A neutral vacant In site in tetragonal Ag9ZnIn2 (space group P4/mmm, No. 123) (24-atom cell) was studied in r²SCAN, where its density of states within about 0.4 eV of the Fermi level equals 0.277 states/eV per atom.
orthorhombic Hf2ZrCrN4 (space group Pmmm, No. 47) was studied in HISS, where its density of states within about 0.4 eV of the Fermi level equals 0.214 states/eV per atom, its spin polarisation near the Fermi level equals 1.69 % and its largest spin moment on one atom equals 3.010 μB.
A neutral vacant Ge site (9-fold site) in hexagonal BaPd6Ge4 (space group P-6m2, No. 187) (33-atom cell) was studied in r²SCAN+SOC, where its density of states within about 0.4 eV of the Fermi level equals 0.399 states/eV per atom.
orthorhombic RhAgCu5Al (space group Pmm2, No. 25) was studied in HSE06, where its density of states within about 0.4 eV of the Fermi level equals 0.298 states/eV per atom.
Within HSEsol, orthorhombic Ta3Nb2Au (space group Cmmm, No. 65) is found to have a density of states within about 0.4 eV of the Fermi level of 0.641 states/eV per atom and an energy of mixing from Nb5Au and Ta5Au in the Cmmm structure of -25.28 meV/atom.
Within r²SCAN+SOC, Ta replacing Ca in tetragonal Ca2Zn7Al (space group P-4m2, No. 115) (1 in 8) is found to have a density of states within about 0.4 eV of the Fermi level of 0.397 states/eV per atom.
A neutral vacant Sb site (5-fold site) in tetragonal Ba2Pd4SnSb3 (space group P-4m2, No. 115) (30-atom cell) was studied in N12, where its density of states within about 0.4 eV of the Fermi level equals 0.488 states/eV per atom.
Within PBEsol, a neutral vacant Y site (site 1 of 2) in monoclinic Y6ZnSe5 (space group C2/m, No. 12) (36-atom cell) is found to have a density of states within about 0.4 eV of the Fermi level of 0.409 states/eV per atom.
Within HSE06, Ta replacing In in cubic Nb3In (space group Pm-3n, No. 223) (1 in 8) is found to have a density of states within about 0.4 eV of the Fermi level of 0.913 states/eV per atom.
C14 Laves phase TaCo2 was studied in HISS, where its density of states within about 0.4 eV of the Fermi level equals 0.379 states/eV per atom, its spin polarisation near the Fermi level equals 10.85 % and its largest spin moment on one atom equals 2.179 μB.
Within PBEsol, monoclinic Au6AgIn2Sb (space group Cm, No. 8) is found to have a density of states within about 0.4 eV of the Fermi level of 0.287 states/eV per atom.
orthorhombic CdPtGe (space group Pnma, No. 62) was studied in r²SCAN+rVV10, where its density of states within about 0.4 eV of the Fermi level equals 0.309 states/eV per atom.
B replacing C in hexagonal ZrTiCSe (space group P63mc, No. 186) (1 in 8) was studied in r²SCAN+SOC, where its density of states within about 0.4 eV of the Fermi level equals 0.277 states/eV per atom.
Neutral O in an interstitial position in trigonal Mg3RhCu2 (space group P-3m1, No. 164) (36-atom cell) was studied in r²SCAN+D3(BJ)-ATM, where its density of states within about 0.4 eV of the Fermi level equals 0.362 states/eV per atom.
hexagonal SrMg6Au4 (space group P-6m2, No. 187) was studied in r²SCAN+SOC, where its density of states within about 0.4 eV of the Fermi level equals 0.410 states/eV per atom.
P replacing Te (site 1 of 4) in trigonal Sn5Te7 (space group P-3m1, No. 164) (1 in 21) was studied in rVV10, where its density of states within about 0.4 eV of the Fermi level equals 0.579 states/eV per atom.